- hexagonal ZnO (P63/m, No. 176): HSE06 (remark: doubtful: it includes the strain energy of another functional's geometry) enthalpy of formation -1.5 eV atom⁻¹; vs observed: ZnO (P63mc): formation enthalpy = -350.46 kJ/mol (single crystal, 298.15 K, calorimetry)
- orthorhombic PbCd2S3 (Imm2, No. 44): r2SCAN enthalpy of formation -0.7 eV atom⁻¹